- Σ17(223) copper grain boundary with sulfur segregated to interstitial site 1: PET-MAD (a learned potential) segregation energy per defect 0.239 eV, grain-boundary energy γ_GB 0.858 J m-2, excess volume per unit grain boundary area 0.701 Å